Computed values

Ta4Ni3 (space group P6/mmm) / DFT (PBEsol) / formation enthalpy: -0.2 eV/atom
Co2InAg3Al4 (space group Amm2) / PBEsol+DMFT / largest local d moment surviving at long times in the paramagnet: 0.268 μB / max. d-shell μ_inst: 1.319 μB / quasiparticle mass renormalization: 1.380
Mo2PtNiSi2 (space group F-43m) / optPBE-vdW / magnetic moment per atom: 0.2 μ_B/atom
Cu3S2Se (space group R3m) / DFT (PBEsol) / computed bandgap: 0.0 eV